Calculated properties

HSE06 gives a (110)-oriented monoclinic Al2Cu2STe3 surface [C2, monoclinic] (terminated by S over Al, from the bulk band edges) an EA of 3.57 eV.
HSE06 gives a (110)-oriented α-sodium antimony disulfide surface (terminated by Na over S, from the bulk band edges) an EA of 2.82 eV.
r2SCAN predicts that the (0001) surface of rhombohedral NaAsF6 [R-3] (ending in half a plane of Na over 3 F, from the bulk band edges) has an EA of 3.86 eV.
r2SCAN gives a (10-11)-oriented trigonal F6MgSnZn surface [P312, trigonal] (terminated by F over F and Zn, from the bulk band edges) an EA of 2.81 eV.
r²SCAN+rVV10 predicts that a (100)-oriented tetragonal Cd2Hg2MgTe5 surface [I-4m2, tetragonal] (terminated by Cd2Hg2MgTe5 over Cd2Hg2MgTe5, from the bulk band edges) has an EA of 4.68 eV.
r²SCAN+U predicts that a (01-12)-oriented rhombohedral B2FeInO6 surface [R-3, rhombohedral] (terminated by half a layer of O over half a layer of B2O2, half a layer of O and FeIn, from the bulk band edges) has an EA of 5.28 eV.
HSE06 gives a (001)-oriented monoclinic BiF3N2 surface [P2_1/m, monoclinic] (terminated by N over N, from the bulk band edges) an EA of 2.18 eV.
r2SCAN predicts that a (101)-oriented tetragonal ClCsF3Sb surface [I-42m, tetragonal] (terminated by half a layer of F over half a layer of F and F, from the bulk band edges) has an EA of 2.71 eV.